First-principles data

According to PET-OMAD-S (machine-learned potential), Ta2WMo2 (space group Fmmm) has a polycrystalline shear modulus in the Voigt-Reuss-Hill approximation of 72.45 GPa and a Hill Young's modulus EH of 196.6 GPa.

According to PET-MAD-S 1.6 (machine-learned potential), LaB5C (space group P4mm) has a polycrystalline shear modulus in the Voigt-Reuss-Hill approximation of 112.4 GPa, a Hill Young's modulus EH of 277.2 GPa, a C11 of 377.9 GPa, a C12 of 50.22 GPa, a C13 of 66.01 GPa and a C33 of 442.8 GPa.